Simulation summary

Compound	Symmetry	System	Theory	Remark	Result	lab value
LaMgSn	I4/mmm	-	r2SCAN+SOC	-	density of states within about 0.2 eV of the Fermi energy 0.463 states/eV per atom	-
(110) Mg2MnS6Sc2 surface	C2/m	5.2 Å film	PBEsol+DMFT	-	largest long-lived d-shell local moment in the paramagnetic state 4.775 Bohr magnetons; instantaneous d-shell moment (maximum over sites) 4.798 Bohr magnetons	-
Sr2AuGe3	Fmmm	Pb substituting for Ge (site 2 of 2), 1 in 12	DFT-PBEsol	-	substitutional energy 0.88 eV	-
NO2Ti6	P-31m	B_i× center, 27-atom cell, from the pure elements	SCAN+rVV10	doubtful: it includes the strain energy of another functional's geometry	E_f -0.49 eV	-
Al3FeMnPt	I4/mmm	-	BEEF-vdW	doubtful: it includes the strain energy of another functional's geometry	mixing enthalpy with respect to P4/mmm Fe2PtAl3 and P4/mmm Mn2PtAl3 11.57 meV per atom	-
GeS	P6_3mc	-	rVV10	-	unit-cell edge length a 3.684 Å; unit-cell parameter c 7.917 Å; density 3.737 g/cc; mean nearest-neighbour distance 2.514 Å; average interlayer distance d 3.958 Å	GeS (amorphous): density 3.31 g/cm³ (freshly precipitated powder)
(010) Cd2ORb2Se2 surface	C2/m	6.4 Å film	DFT-PBEsol	-	CBM depth below vacuum 3.00 eV	-
Co4Mo	C2/m	-	SOGGA	-	magnetic moment 0.84 μB/atom	-